DFT results

With PET-MAD-S 1.6 (machine-learned potential), we obtain for Al1 In4 N5 in Imm2 a formation energy of -0.38 eV per atom.

With r2SCAN meta-GGA, we obtain for Ni2 Sc3 Zn1 in P4/mmm a formation energy of -0.46 eV per atom.

Calculations on Al1 Sb2 Ti6 in P-62m with vdW-DF-C09 (remark: doubtful: it includes the strain energy of another functional's geometry) yield a formation energy of -0.40 eV per atom.

Calculations on Ni5 Pd1 in R32 with AM05 (remark: doubtful: it includes the strain energy of another functional's geometry) yield a formation energy of 0.07 eV per atom.

Calculations on Y2PdAuAl4 in Amm2 with r2SCAN meta-GGA yield a formation energy of -0.81 eV per atom.

With PET-OMAD-S (machine-learned potential), we obtain for Bi1 K1 Te2 in R-3m a formation energy of -0.59 eV per atom.

With r2SCAN meta-GGA, we obtain for Ag1 As1 Y1 in P63/mmc a formation energy of -0.77 eV per atom.

Calculations on Al1 Ca1 F6 In1 in P312 with r2SCAN+rVV10 yield a formation energy of -3.49 eV per atom.

With r2SCAN+SOC, we obtain for Sc2 Se2 Te1 in Immm a formation energy of -1.78 eV per atom.

With HSE06 hybrid DFT, we obtain for Li2Ca2BrCl5 in P1 a formation energy of -2.26 eV per atom.

Calculations on Fe1 Ga6 Ru1 in Pmn21 with DFT-LDA (remark: doubtful: it includes the strain energy of another functional's geometry) yield a formation energy of -0.35 eV per atom.

Calculations on F6 Ga1 Nb1 in Fm-3m with r2SCAN meta-GGA yield a formation energy of -2.94 eV per atom.

Calculations on Cd3BeSe4 in R3m with HSE06 hybrid DFT yield a formation energy of -0.71 eV per atom.

Calculations on Ag1 B1 O2 in I-42d with RPA@r2SCAN yield a formation energy of -1.57 eV per atom.

Calculations on SrCu in R-3m with DFT (PBEsol) yield a formation energy of -0.07 eV per atom.

With RPA@r2SCAN, we obtain for Al2 Ir3 Sc1 in P4/mmm a formation energy of -1.00 eV per atom.